Calculated properties

HSE predicts that CO$_2$ (Fm-3m) (at 4 GPa) has a computed band gap of 0.00 eV.

r²SCAN gives Fe4PtCo3 (C2/m) a density of states within about 0.2 eV of the Fermi level of 0.913 states/eV per atom, a spin polarisation near the Fermi level of -71.74 % and a largest spin moment on one atom of 2.923 μB.

MACE-MPA-0 (machine-learned potential) predicts that CrCo$_5$ (Amm2) has a shear modulus (Hill average) of 99.07 GPa, a Young's modulus (Hill average) of 256.6 GPa, an energy relative to the Cmmm structure of -5.46 meV/atom, a Poisson's ratio (Hill average) of 0.295, a longitudinal speed of sound in a polycrystal of 6.194 km/s and a transverse speed of sound in a polycrystal of 3.339 km/s.

LDA predicts that SnSi5C2 (Pmm2) (remark: doubtful: it includes the strain energy of another functional's geometry) has a formation energy of 0.45 eV per atom.

r²SCAN predicts that Ta$_2$MoSi$_2$C$_5$ (P3m1) (P3m1 order with 0% unlike pairs) has a volume of 12.3 Å³ per atom.

GGA-PBEsol gives Ti$_3$SnO$_8$ (P2) (+1.5% uniaxial strain along [100], other dimensions held) a mean electron effective mass of 1.51 electron masses.

HSE predicts that Sn2SeSO10 (C2) has a shortest distance from O to its first shell of neighbours of 1.463 Å and a longest distance from O to its first shell of neighbours of 1.922 Å.

PBEsol+DMFT gives FeGaO4 (P21/c) (remark: not the ground state) a largest lasting moment of a d shell in the paramagnet of 2.848 μB and a largest instantaneous moment of a d shell of 3.116 μB.